First-principles data

Q: What does DFT (PBE) give for Hf3Ge3N8 [R3] (remark: doubtful)?
A: The εs is 15.6.

Q: What does DFT (PBE) give for Al₂Pt [I4/mmm]?
A: The c13 is 85.51 GPa, the c33 is 342.4 GPa, the c44 is 92.12 GPa and the VRH Poisson's ratio is 0.359.

Task: estimate the DFT (PBE) result for Cu₃TeS₃Cl [R3m] (under biaxial strain of -2.4% in the (10-10) plane) (remark: doubtful).
Answer: εs 13.6

Task: estimate the DFT (PBE) result for B2 MgAu [Pm-3m] (remark: doubtful).
Answer: average Fermi velocity 13.36 10⁵ m/s

Task: estimate the GFN1-xTB (tight binding) result for ordered Ge₀.₃Si₀.₇ [Cm] (sheared by +1.5% between the [001] and [010] axes).
Answer: E_strain 0.612 meV per atom and shearing stress 0.578 GPa

Task: estimate the r2SCAN+rVV10 result for CuY₂TlS₄ [Cmcm].
Answer: hole effective mass (harmonic mean over directions) 0.748 m_e

Q: What does DFT-LDA give for ZrPbO₃ [P4mm] (remark: doubtful: it includes the strain energy of another functional's geometry)?
A: The enthalpy of formation is -2.77 eV per atom.

Task: estimate the DFT (PBEsol) result for Ca2OsGaO6 [Fm-3m] (remark: not the ground state).
Answer: c44 71.06 GPa, maximum spin magnetic moment on a single atom 1.066 μ_B, VRH Poisson's ratio 0.302, polycrystalline P-wave velocity 6.731 km/s, transverse sound velocity vt of the polycrystalline aggregate 3.584 km/s and Debye characteristic temperature from elastic data 529.3 K